DFT results

| compound | case | functional | remark | low-frequency dielectric constant for E ⊥ c, clamped cell | static dielectric constant along c at fixed strain |
|---|---|---|---|---|---|
| Be/Zr co-substituted wurtzite GaN with cation-site fractions of 4.17% Be and 4.17% Zr | 0 GPa, Ga44Be2Zr2N48 quasirandom supercell, single configuration | PBEsol | not checked against measurements | 10.50 | 11.82 |